A Ga atom (bonded to 4 O; 3.50 Å from the defect) at an O vacancy (charge +2; the missing O was bonded to 1 In, 1 Ga and 2 Zn; nearest metals Ga at 2.0 Å, Zn at 2.1 Å, Zn at 2.2 Å, In at 2.4 Å and Ga at 3.5 Å) in am-InGaZnO4 was studied in LAK on r²SCAN geometries (remark: such values missed their lab check; a learned potential made the glass; the sign means little, as η is near 1), where its quadrupole coupling C_Q of ⁷¹Ga equals 12.9 MHz.